Calculated properties

- half-Heusler CoTiAs: PET-OMAD-S (machine-learned potential) volume per atom 14.2 Å^3/atom
- WTi3 (Amm2): PET-OMat-S (machine-learned potential) volume per atom 16.8 Å^3/atom
- AgPdZn3 (C2/c), at 2.5 gigapascals: PET-OMAD-S (machine-learned potential) volume per atom 14.1 Å^3/atom
- VNbCl6 (I4/mmm): PBEsol (remark: not the ground state) volume per atom 27.0 Å^3/atom
- InScDy2O (P4/mmm): PBEsol (remark: doubtful) volume per atom 20.0 Å^3/atom
- Ca2ThS4 (Cmmm), -1.5% uniaxial strain along [001]: r²SCAN+D3(BJ)-ATM volume per atom 26.8 Å^3/atom
- ZnCuAuTi (F-43m): HSE06 volume per atom 14.9 Å^3/atom
- Cd3PbSe2Te2 (Cm): LDA volume per atom 25.4 Å^3/atom
- SnIrCa (P4/nmm): PBEsol volume per atom 22.5 Å^3/atom
- ordered Hf0.5Ti0.5Au (P4mm), at 10 gigapascals: HSE06 volume per atom 17.1 Å^3/atom
- WSi3C4 (Amm2): HSE06 volume per atom 11.0 Å^3/atom
- In2Cu3Mg (P-3m1): r²SCAN volume per atom 16.1 Å^3/atom